DFT results

| formula | symmetry | case | functional | remark | result |
|---|---|---|---|---|---|
| Ag<sub>3</sub>TlTiS<sub>4</sub> | P-43m, No. 215 | - | DFT-PBEsol | - | mean electronic relative permittivity 6.687; long-wavelength refractive index (mean over directions) 2.586; birefringence (extraordinary less ordinary index) 0.000 |
| BaPdZnIn | R3m, No. 160 | fixed BaAuZnIn cell | hybrid DFT (HSE06) | without LO-TO splitting | top optical phonon 159 cm⁻¹ |
| Y<sub>2</sub>AuCuGe<sub>2</sub> | P3m1, No. 156 | - | DFT-PBEsol | - | bulk modulus 102 GPa |
| Y<sub>2</sub>Co<sub>4</sub>SiGeAs<sub>2</sub> | Amm2, No. 38 | - | DFT (r2SCAN) | - | volume 15.4 Å³ per atom |